Computed values

| compound | method | remark | activation energy E_a (reference: reactants adsorbed separately) [eV] |
|---|---|---|---|
| elementary reaction TiI4(ads) + SiI3(ads) → TiI3(ads) + SiI4(ads) on the Si-terminated (210) surface of TiSi in the b < c < a setting | r2SCAN+rVV10//rev-vdW-DF2 | the same calculation in rev-vdW-DF2 missed its lab check; an adsorbate has partly split; further bonds break past the saddle | 0.45 |